Calculated properties

compound & space group & system & method & remark & result \\
\hline
La4As2O3S6 & Iba2 & (010) surface, ending in half a plane of O over LaS & DFT (r2SCAN) & - & surface formation energy 0.61 J/m2 \\
Ga2SiSe & I-42d & interstitial Si & r2SCAN with HSE06 band edges & - & no-phonon line energy for electron trapping by the defect in charge state +1 1.03 eV; relaxation energy for electron capture in charge state +1 0.11 eV; photoluminescence peak energy for radiative recombination of a conduction-band electron with the defect in charge state +1 0.92 eV; PL FWHM (300 K, electron capture, initial charge +1) 0.18 eV \\
LaZnSbO & P4/nmm & (101)-oriented surface, top layer La, then ZnO, from the bulk band edges & hybrid DFT (HSE06) & - & CBM depth below vacuum 2.31 eV \\
MgPdPt2O6 & Cmmm & interstitial O & r2SCAN with HSE06 band edges & - & (0/+) thermodynamic transition level above the valence band edge 0.45 eV; (0/+) thermodynamic transition level below the conduction band edge 1.72 eV \\
zircon-type ZrSiO4 & - & F-on-O substitution complexed with a La-on-Zr substitution & hybrid DFT (HSE06) & - & (0/+) thermodynamic transition level above the valence band edge 0.24 eV; (0/+) thermodynamic transition level below the conduction band edge 6.21 eV \\
Al4Sb3As & P-43m & O on As's site & r2SCAN+rVV10 with HSE06 band edges & further charges may be stable & no-phonon line energy for electron trapping by the defect in charge state 0 0.72 eV; relaxation energy for electron capture in charge state 0 0.60 eV; mean phonon energy of the q → q − 1 electron-capture transition with q = 0 14 meV; lower bound on the Huang–Rhys factor S for electron capture in charge state 0 44.1; classical electron capture barrier ΔEb (initial charge 0) 0.01 eV \\
AlTa2O6 & P4_2/mnm & (001)-oriented surface, top layer a half layer of AlO2, then TaO2, from the bulk band edges & hybrid DFT (HSE06) & - & ionisation energy 3.93 eV \\
beta-silicon nitride & - & C-on-Si substitution complexed with a C-on-Si substitution & DFT (r2SCAN) & C_Si–C_Si(-4) may not be converged & binding energy (C_Si²⁻ + C_Si²⁻ → (C_Si–C_Si)⁴⁻, positive if bound) 1.56 eV \\